Calculations on Al on the B site (Al$_{\mathrm{B}}$) in cubic boron nitride (zero net charge) with PBEsol yield an Al-N bond length (4 nearest N atoms) of 1.75 Å and a longitudinal force constant Φ$_{L}$(Al–N) for the 4 N atoms nearest to Al of 22.4 eV/Å².